DFT results

- Mg2Pd3Zn (No. 123): r2SCAN+SOC heat of formation -0.67 eV/atom
- aluminium sulfide (Al2S3) (No. 12): GGA-PBEsol lowest zone-centre optic mode frequency (negative when imaginary) 44.74 cm^-1
- Rb2SeCl4I2 (No. 139): PET-MAD-S 1.6 (machine-learned potential) maximum phonon frequency at Γ (simulation cell) 258.4 cm^-1
- ramsdellite titanium dioxide (No. 62), -1.2% (100) biaxial strain: r2SCAN+D3(BJ) average ε_∞ 5.746, zero-frequency electronic refractive index (directional average) 2.397 [lab value: unstrained TiO2 (anatase, I41/amd): refractive index = 2.52 (mean index); unstrained TiO2 (rutile, P42/mnm): electronic permittivity = 7.3 (square of refractive index)]
- MgZrIrAl (No. 216), using the MgZrIrIn cell parameters: HSE06 calculated direct band gap 1.812 eV
- Ba4SnSiS8 (No. 6): r²SCAN theoretical density 3.930 g/cm3, mean nearest-neighbor separation 2.512 Å, a-axis length 6.906 Å, b-axis lattice constant 6.912 Å, c-axis lattice parameter 8.908 Å, conventional-cell β 108.8 deg
- wurtzite cadmium sulphide (No. 186), uniaxial [1-100] strain of -1.5%: LDA lowest zone-centre optic mode frequency (negative when imaginary) 39.15 cm^-1
- KLaSTe (No. 160): GGA-PBEsol static ε_r 13.1
- Sb2OSTe (No. 12): rVV10 bulk modulus B 28 GPa
- YRh2PtB (No. 123), using the LaRh2PtB cell parameters: SCAN D(E) averaged from about 0.2 eV below to about 0.2 eV above E_F 0.064 states/eV per atom
- SnMo3S5Te3 (No. 156): HSE06+D3(BJ) heat of formation -0.57 eV/atom
- MnRh (No. 221), +1.6% (110) biaxial strain: r2SCAN+rVV10 net spin moment 2.08 μ_B/atom
- L12 CrPd3 (No. 221), +4.5% [110]/[001] shear strain: mBEEF (remark: not the ground state) D(E) averaged from about 0.2 eV below to about 0.2 eV above E_F 1.193 states/eV per atom, average electron speed at the Fermi level 2.876 10⁵ m/s, spin polarisation in the vicinity of the Fermi level 38.06 %, highest spin magnetic moment among all atomic sites 3.444 μB, total energy per atom referenced to zero strain 4.542 meV per atom, shearing stress 3.297 GPa
- Ga2Al3P3As2 (Imm2), at 2 GPa: r²SCAN lowest zone-centre optic mode frequency (negative when imaginary) 83.55 cm^-1, average ε_∞ 8.470, zero-frequency electronic refractive index (directional average) 2.910
- IrRhPt10 (No. 139), +1.5% (001) biaxial strain: GGA-PBEsol volume 15.0 Å³ per atom
- Cu2RuBr6 (No. 148): r2SCAN+rVV10 (remark: without LO-TO splitting) highest Γ-point phonon frequency 231 cm^-1
- RbYTe2 (P-3m1): GGA-PBEsol (remark: without LO-TO splitting) highest Γ-point phonon frequency 184 cm^-1
- BaPdH2 (No. 166): vdW-DF-cx lowest zone-centre optic mode frequency (negative when imaginary) 69.21 cm^-1
- CsRbThPbS4 (No. 10): GGA-PBEsol volume 30.1 Å³ per atom
- Y2Ag (No. 140): r2SCAN+SOC D(E) averaged from about 0.2 eV below to about 0.2 eV above E_F 1.733 states/eV per atom
- Sc2Se3 (Fddd): LDA (remark: doubtful: it includes the strain energy of another functional's geometry) heat of formation -1.80 eV/atom
- Li3Cl2At (No. 44), +2.4% (001) biaxial strain, out-of-plane dimension fixed: r²SCAN mean nearest-neighbor separation 2.486 Å, minimum first-shell coordination distance d_min of Li 2.398 Å, maximum first-shell bond length around lithium 2.465 Å
- tribarium silicate (Ba3SiO5) (No. 215): HSE06 a-axis length 5.481 Å, theoretical density 5.244 g/cm3, mean nearest-neighbor separation 2.120 Å
- MgLuAlO4 (No. 74): GGA-PBEsol (remark: without LO-TO splitting) highest Γ-point phonon frequency 656 cm^-1
- SrY2Te4 (No. 10): GGA-PBEsol heat of formation -1.50 eV/atom
- Mn2CuSi (No. 123): PET-OMat-S (machine-learned potential) heat of formation -0.16 eV/atom
- GaS (R-3m), +0.75% shear strain between [11-20] and [0001]: r2SCAN+D3(BJ) total energy per atom referenced to zero strain 0.040 meV per atom, shearing stress 0.078 GPa
- Pt7Al (Fm-3m): OFR2 (remark: doubtful) D(E) averaged from about 0.2 eV below to about 0.2 eV above E_F 1.083 states/eV per atom
- YInSi2O7 (No. 5): r²SCAN volume 12.5 Å³ per atom
- InGaAl2As2Sb2 (No. 3): HSE06 theoretical density 4.806 g/cm3, mean nearest-neighbor separation 2.559 Å, a-axis length 6.006 Å, b-axis lattice constant 6.033 Å, c-axis lattice parameter 6.026 Å, conventional-cell β 90.21 deg
- Hf3Ag (No. 123): PET-OMat-S (machine-learned potential) bulk modulus B 110 GPa
- YIn4P5 (No. 119): r²SCAN hole effective mass (harmonic mean over directions) 0.402 mₑ